Simulation summary

GeK2Te4Zn (space group I-42m) by r²SCAN → ΔH_f -0.72 eV per atom
KMgIn3 (space group I-4m2) by RPBE (remark: relaxed again to a volume 10% larger than its try's) → RPBE adsorption energy of H 0.00 eV
(100)-oriented Bi2Pd8Sb surface (space group C2/m) by the study of adsorption in HSE06+D4 (starting from r2SCAN's structures) → energy of adsorption of hydrogen from D4-corrected HSE06 -0.30 eV, energy of adsorption of sulfur from D4-corrected HSE06 -0.90 eV, ΔE_H* − ΔE_S* at the HSE06-D4 level 0.60 eV
(103)-oriented As2DyNi2 surface (space group I4/mmm) by PET-MAD, on structures that it relaxed and DFT didn't (remark: on (103), nearest to Ni) → MLIP energy of adjacent coadsorbed CH4 fragments (MLIP-relaxed structures) 1.25 eV
Cu8TiGe7O8N8 (space group Cm) by r2SCANh → net spin moment 0.00 μB/atom
spinel In2O4Zn (space group Fd-3m) by HSEsol → calculated smallest direct gap 3.01 eV, density ρ 6.88 g/cm3, formation energy with respect to competing phases 32 meV/atom
(10-1)-oriented La2O3Y surface (space group C2/m) by r2SCAN+rVV10 → surface formation energy 1.09 J/m²
wurtzite SeZn, arsenic substituting for selenium (As_Se) by r2SCAN, against HSE06's band edges → energy of the defect's acceptor level (E_VBM = 0) 0.71 eV, energy separation between the deepest defect level and the nearest band edge 0.71 eV